Calculated properties

With r2SCAN+rVV10, we obtain for the reaction Si-C + H2 → Si-H + H-C of one molecule with one Si-C bond in hydrogenated amorphous silicon-carbon alloy (a-SiC:H) with 42 at.% H (model composition Si<sub>40</sub>C<sub>44</sub>H<sub>60</sub>) (at one 1.88 Å bond picked as typical, with the attacked Si bonded to 4 C, and the leaving C to 2 H and 2 Si at angles of 107°, 108° and 111° to the bond, at the transition state) (remark: the glass is a bond-switching model; other bonds change too) an imaginary frequency ω<sub>i</sub> of the unstable mode in an otherwise rigid glass of 960 cm^-1, a d(Si–C) between the attacked and leaving atoms of 2.22 Å, a Si–H attack distance (target atom to the attacking atom of the molecule) of 1.73 Å, a H(attacking)–H(transferred) distance of 1.18 Å and a distance between the leaving C and the transferred H of 1.28 Å. With r2SCAN+rVV10, we obtain for the reaction Si-C + HF → Si-F + H-C of one molecule with one Si-C bond in SiOCN glass (H atomic fraction 11%, model stoichiometry Si<sub>40</sub>O<sub>40</sub>N<sub>18</sub>C<sub>10</sub>H<sub>14</sub>) (TS at a single typical site (before reaction: bond length 1.84 Å, Si under attack with 1 O and 3 C neighbors, departing C with 2 H and 2 Si at 105°, 109° and 114° to the bond)) (remark: the glass is a bond-switching model) an imaginary frequency ω<sub>i</sub> of the unstable mode in an otherwise rigid glass of 655 cm^-1, a d(Si–C) between the attacked and leaving atoms of 2.09 Å, a separation between the Si under attack and the incoming molecule's F of 1.98 Å, a distance d(F–H) between the molecule's F and the H being transferred of 1.23 Å and a distance between the leaving C and the transferred H of 1.27 Å. With r2SCAN+rVV10, we obtain for the reaction Si-CH3 + H2 → Si-H + CH4 of one molecule with one Si-CH3 bond in OSG (SiCOH) with two methyl groups per three Si atoms (modeled as Si<sub>27</sub>C<sub>18</sub>O<sub>45</sub>H<sub>54</sub>) (TS at a single typical site (before reaction: bond length 1.83 Å, Si under attack with 3 O and 1 C neighbors, departing C with 3 H and 1 Si at 109°, 111° and 112° to the bond)) (remark: the glass is a bond-switching model; other bonds change too) an imaginary frequency ω<sub>i</sub> of the unstable mode in an otherwise rigid glass of 1292 cm^-1, a d(Si–C) between the attacked and leaving atoms of 2.15 Å, a Si–H attack distance (target atom to the attacking atom of the molecule) of 1.66 Å, a H(attacking)–H(transferred) distance of 1.12 Å and a distance between the leaving C and the transferred H of 1.36 Å. Calculations on the reaction Si-C + HF → Si-F + H-C of one molecule with one Si-C bond in non-crystalline SiCN hydrogenated to 39 at.% H (cell formula Si<sub>36</sub>N<sub>22</sub>C<sub>28</sub>H<sub>54</sub>) (TS at a single typical site (before reaction: bond length 1.89 Å, Si under attack with 3 N and 1 C neighbors, departing C with 2 H and 2 Si at 107°, 110° and 115° to the bond)) with r2SCAN+rVV10 (remark: the glass is a bond-switching model) yield an imaginary frequency ω<sub>i</sub> of the unstable mode in an otherwise rigid glass of 526 cm^-1, a d(Si–C) between the attacked and leaving atoms of 2.38 Å, a separation between the Si under attack and the incoming molecule's F of 2.16 Å, a distance d(F–H) between the molecule's F and the H being transferred of 1.31 Å and a distance between the leaving C and the transferred H of 1.23 Å.